| Compound | System | Theory | Remark | Shortest bond from adsorbate Si to surface W [Å] | Shortest bond from adsorbate F to surface W [Å] | Largest change in Si-F bond length on adsorption [Å] |
|---|---|---|---|---|---|---|
| SiF4 adsorbed on bare W(110) | coverage 0.88 per nm², intact | r2SCAN+rVV10 | partly dissociated, with a bond stretched by over 18%; at best metastable, as a reacted form is lower in r2SCAN+rVV10 | 2.55 | 2.12 | 0.286 |